rhombohedral rubidium gadolinium oxide (RbGdO₂) (R3̄m), (112̄0) slab, 3.5 Å thick | HSE | ionization potential 4.23 eV
Mg5CdS6 (C2/m), (010) surface, 16.6 Å film | WC | ionization potential 4.65 eV
monoclinic Mg₂Sn₂GeO₈ (100) (C2/m), 15.0 Å thick | GGA-PBEsol | ionization potential 6.46 eV
Ga₂TeSe, neutral gallium antisite on the tellurium site in a sheet, 32-site supercell | HISS (remark: doubtful) | ionization potential 5.41 eV
rhombohedral InGaNAs (112̄0) (R3m), 5.6 Å thick | HISS | ionization potential 5.55 eV
orthorhombic indium chromium sulfide (InCrS₃) (Cmc2₁), two-dimensional crystal, 1 monolayer | r²SCAN | ionization potential 6.56 eV
orthorhombic barium nickel silicide (BaNiSi) (Cmce), (001) slab, 3.8 Å thick | HSE (remark: doubtful: this k-mesh is coarse for a metal) | ionization potential 4.61 eV
trigonal K₃Cl₂I (112̄0) (P3̄m1), 11.4 Å thick | rVV10 | ionization potential 5.30 eV